Calculated properties

formula	case	method	remark	result
clean β-Ga2O3(010) surface	surface Ga atom (bonded to 3 O, and to C of the adsorbate; 0.1 Å above the adsorbate-free surface's top heavy atom) beside reacted AlMe2Cl (split into CH3AlCl (on Ga and O) and CH3 (on Ga)), coverage = 0.73/nm2	HSE06 ΔSCF on r²SCAN+rVV10 geometries	its lab check passed, but had no case like this; the surface is metastable, as it has a lower form; other products may be lower	E_B(Ga 2p3/2) − E_B(substrate Ga 2p3/2) -0.32 eV
α-cristobalite SiO2(101) with 4.9 single silanols per nm²	Ga atom (in C4H10GaO3; bonded to 2 C, and to O of the surface) of the adsorbed product of the step O-GaEt2* + O3 → O-GaEt(CH2CH2-OOOH)* (earlier: GaEt3 binds at O-H and loses Et as C2H6), coverage 0.61 per nm²	r²SCAN ΔSCF on r²SCAN+rVV10 geometries	not checked against measurements; the product may have lower forms	ΔBE Ga 2p3/2 vs. isolated GaEt3 molecule (Ga bonded to 3 C) 0.14 eV; initial-state part of the Ga 2p3/2 shift (relative to Ga bonded to 3 C in gaseous GaEt3) 0.58 eV; final-state (screening) part of the Ga 2p3/2 shift (relative to Ga bonded to 3 C in gaseous GaEt3) -0.44 eV
bare GaAs(110)	surface Ga atom (bonded to 3 As, and to F of the adsorbate; 0.3 Å below the adsorbate-free surface's top heavy atom) beside the adsorbed product of the step WF6 → WF5* + F*, coverage 0.74 per nm²	r²SCAN ΔSCF on r²SCAN+rVV10 geometries	its lab check passed, but had no case like this; the product may have lower forms; less sure, as electrons probably drifted into a level that the hole pulls down	E_B(Ga 2p3/2) − E_B(substrate Ga 2p3/2) -0.02 eV; final-state component of the Ga 2p3/2 CLS (referenced to the substrate line) 0.53 eV
(10-10) surface of GaN with one NH2 group bound to each outermost gallium atom and one hydrogen atom to each outermost nitrogen atom	Ga atom (in C2H6Ga; bonded to 2 C, and to 2 N of the surface) of the adsorbed product of the step N-H* + GaMe3 → N-GaMe2* + CH4, coverage = 1.01/nm2	PBEsol ΔSCF on r²SCAN+rVV10 geometries	its lab check passed, but had no case like this; the product may have lower forms	E_B(Ga 2p3/2) − E_B(substrate Ga 2p3/2) -0.01 eV
amorphous InGaZnO4 with 6.9 OH per nm²	surface Ga atom (bonded to 4 O, and to O of the adsorbate; 1.0 Å below the adsorbate-free surface's top heavy atom) beside the adsorbed product of the step O-Ti(OiPr)3* + H2O → O-Ti(OH)(OiPr)2* + iPrOH (earlier: Ti(OiPr)4 binds at O-H and loses OiPr as iPrOH), coverage 0.86 per nm²	PBEsol ΔSCF on r²SCAN+rVV10 geometries	its lab check passed, but had no case like this; one small patch, and a learned potential made the glass; the surface is metastable, as it has a lower form; the product may have lower forms	E_B(Ga 2p3/2) − E_B(substrate Ga 2p3/2) 0.30 eV